Simulation summary

We ran hybrid DFT (HSE06) on Cd6S2SeTe3 (P3m1, no. 156) (-1% uniaxial strain parallel to [0001]) and found that its calculated lowest direct band-gap energy E_dir is 0.997 eV, its E_strain is 0.671 meV/atom and its axial stress under uniaxial loading (tensile positive) is -0.586 GPa.
We ran SCAN+rVV10 on rhombohedral As2Te3 (+2.4% uniaxial strain parallel to [0001]) and found that its calculated lowest direct band-gap energy E_dir is 0.322 eV. Experimentally, unstrained As2Te3 (C2/m) has a band gap of 1.0 eV (298 K).
We ran rev-vdW-DF2 on Li4UO5 (I4/m, no. 87) (under biaxial strain of +2.25% in the (001) plane, other dimensions fixed) and found that its calculated lowest direct band-gap energy E_dir is 2.144 eV.
We ran HSE06+D3(BJ) on Bi2AsSe2 (C2/m, no. 12) (2 GPa) and found that its calculated lowest direct band-gap energy E_dir is 0.435 eV.